First-principles data

According to rev-vdW-DF2 on r2SCAN+rVV10 geometries, the reaction B-O + NH3 → B-NH2 + H-O of one molecule with one B-O bond in BSG oxide with a 4:15 B-to-Si atomic ratio (simulation cell Si₃₀B₈O₇₂) (at a representative 1.36 Å B–O bond, attacked B coordinated by 3 O, leaving O by 1 B and 1 Si, B–O–Si angle 143°) (remark: not checked against measurements; the glass is a bond-switching model) has a pre-reactive complex energy relative to the separated reactants (free molecule and empty glass) of -0.85 eV. According to a collision-limit estimate on ωB97M-V//PBE0-D3(BJ), the gas-phase reaction Al(acac)3 → Al(acac)2 + acac (acac: acetylacetonato) (remark: not checked against measurements; the program warned about an electronic state) has an upper limit of log10 k∞ (k∞ in s⁻¹) at 200 °C of -30.6, an upper limit of log10 k∞ (k∞ in s⁻¹) at 300 °C of -21.5 and an upper limit of log10 k∞ (k∞ in s⁻¹) at 400 °C of -15.1. At the LAK level, CaZnSi (space group P6₃/mmc, hexagonal) (DFT-r2SCAN optimised crystal structure) shows a (ρ₀λ)_a, constant mean free path of 140 ×10⁻¹⁶ Ω m², a product of bulk resistivity and electron mean free path for current along c, with constant mean free path of 161 ×10⁻¹⁶ Ω m² and a ρ×λ figure of merit (constant mean free path, from the isotropic average of the conductivity tensor) of 146 ×10⁻¹⁶ Ω m². At the r2SCAN ΔSCF on r2SCAN+rVV10 geometries level, a C atom (in CH3; bonded to 3 H, and to Si of the surface) of reacted AlMe3 (split into C2H6AlF (with F from the slab, on F) and CH3 (on Si)) on Si(100)-(2×1) with two F atoms per dimer, one at each end (coverage 0.85 × 10¹⁴ cm⁻²) (remark: its lab check passed, but had no case like this; other products may be lower) shows a C 1s core-electron binding energy (CEBE) from the adsorbate-free substrate's vacuum level on a scale anchored to one measured line of 289.94 eV. At the HISS level, a manganese atom occupying a gallium lattice site (Mn_Ga) in wurtzite gallium mononitride (total magnetic moment 3 μB for q = +1 and 4 μB for q = 0) shows a configuration coordinate displacement ΔQ for the +1/0 transition of 1.33 amu^½ Å and a largest atomic displacement between the +1 and 0 charge states of 0.13 Å. According to GGA-PBEsol, wurtzite AlN with 16.7% Be and 16.7% Zr on the cation sublattice (unstressed, disorder represented by a single Al₃₂Be₈Zr₈N₄₈ quasirandom cell) (remark: the same calculation in r2SCAN+rVV10 missed its lab check) has a thickness coupling coefficient kt² of 13.1 %. According to r2SCAN+rVV10//rev-vdW-DF2, SiH3SiH2 adsorbed on Si/Ti-terminated C54-TiSi2(131) (axes a < b < c) (remark: the same calculation in rev-vdW-DF2 missed its lab check; an adsorbate has partly split) has a formation energy ΔEf with respect to gaseous SiH₄ and H₂ of -2.08 eV. According to rev-vdW-DF2, OH on the clean Ti-terminated TiN(111) surface (molecularly adsorbed at 1.08 per nm²) (remark: the same calculation in r2SCAN+rVV10 missed its lab check; at best metastable, as a reacted form is lower in r2SCAN+rVV10) has an adsorption energy, negative when adsorption is favourable of -5.78 eV. At the harmonic transition-state theory on r2SCAN+rVV10//rev-vdW-DF2 level, breakdown of CH₃N(CH)NH₂ already adsorbed on nickel (111) into CH₃NCH* and NH₂* (remark: the same calculation in rev-vdW-DF2 missed its lab check on barriers) shows a log₁₀ of the forward rate constant kf (s⁻¹) at 200 °C of 10.5, a log₁₀ of the forward rate constant kf (s⁻¹) at 300 °C of 10.8, a log₁₀ of the forward rate constant kf (s⁻¹) at 400 °C of 11.1 and a log10 of the reverse rate coefficient in s⁻¹ per surface site at 300 °C, for unit coverages of the reacting species of -3.8. At the RPBE//rev-vdW-DF2 level, CO surface species on a CoSi₂(111) slab with silicon termination (remark: the same calculation in rev-vdW-DF2 missed its lab check on binding energies) shows a harmonic ΔG_ads at 200 °C, 10 Pa of 0.02 eV, a harmonic ΔG_ads at 300 °C, 10 Pa of 0.25 eV and a harmonic ΔG_ads at 400 °C, 10 Pa of 0.48 eV. At the PBE0-D3(BJ)//ωB97X-D3(BJ) level, the gas-phase dissociative electron attachment e⁻ + AlH2(OtBu) → AlH(OtBu) + H⁻ (remark: not checked against measurements) shows a 0 K thermochemical limit for the reaction of 2.77 eV. According to r2SCAN+rVV10, single Ag atom on free-standing monolayer 1H-WS₂ with one S of the top layer substituted by O (as adsorbed, incident from above) has a Bader partial charge of silver of 0.26 e, an atomic moment of silver by Hirshfeld analysis of 0.53 μB, a total magnetic moment of 1 μB, a d_min(Ag–O) of 2.52 Å and a d_min(Ag–S) of 2.83 Å. According to transition-state theory on ωB97M-V//r2SCAN+rVV10, the reaction O-H* + MoO2Cl2 → O-MoO2Cl* + HCl at a full inhibitor layer of ethanol (bound by EtOH + OH* → C2H5O* + H2O; 5.4 per nm²) on a-Al₂O₃ (7.2 OH/nm²) (1.11 nm² supercell, gas pressure 10 Pa) (remark: not checked against measurements; one patch of a glass that a learned potential made; the slab has a lower form; with estimated vibrations) has a common logarithm of the forward reaction rate coefficient (per second, from the adsorbed state) at 400 °C of 8.9. At the r2SCAN+rVV10 level, a (110) superlattice of rutile TiO2 and ZrO2 (2 and 2 cation planes in turn, stress-free, space group P-1, the ideal rutile cell's axes a ≤ b) (remark: not checked against measurements) shows a length of lattice vector a of 4.745 Å, a lattice parameter b of 4.754 Å, a cell length c of 3.135 Å, a V/Z of 35.35 Å^3 and a maximum lattice angle deviation from 90° of 1.6 degrees. According to optB88-vdW//rev-vdW-DF2, breakdown of CHNC already adsorbed on Co/Si-terminated CoSi(100) into CH* and CN* (remark: the same calculation in rev-vdW-DF2 missed its lab check) has an Ea from the adsorbed reactant of 0.90 eV. At the HSE06 on r2SCAN geometries level, an O atom (bonded to 2 Ga and 2 Zn; to 1 Ga and 2 Zn without the defect; 3.22 Å from the defect) at an O vacancy (charge +2; the missing O was bonded to 3 In and 1 Ga; nearest metals Ga at 2.1 Å, In at 2.3 Å, In at 2.4 Å, In at 2.5 Å and Zn at 3.1 Å) in InGaZnO₄ with an amorphous structure (remark: such values missed their lab check; a learned potential made the glass; includes a lasting rearrangement of the glass) shows an oxygen-17 quadrupolar coupling C_Q of 3.32 MHz.